Simulation summary

[rev-vdW-DF2] trigonal SrGe2: ΔE_f = -0.56 eV atom⁻¹
[DFT-r2SCAN] Ag16Hg7Ge8NbO32 (P1): ΔE_f = -0.88 eV atom⁻¹
[DFT-r2SCAN] NdPr2Si2 (P4/mbm, No. 127): ΔE_f = -0.70 eV atom⁻¹
[DFT-r2SCAN] Sc6WO12 (R-3): ΔE_f = -3.56 eV atom⁻¹ [experiment: formation enthalpy -6577.2 kJ/mol, or -3.5878 eV/atom]
[DFT-PBEsol] Ti7Nb8C16Bi (P-1, No. 2): ΔE_f = -0.52 eV atom⁻¹
[r²SCAN+D4] SbTe5 (P2/m, No. 10): ΔE_f = 0.02 eV atom⁻¹
[DFT-r2SCAN] MgZnGeS4 (I-4): ΔE_f = -0.90 eV atom⁻¹
[DFT-HSE06] Sc6YLa17O36 (P1, No. 1): ΔE_f = -3.58 eV atom⁻¹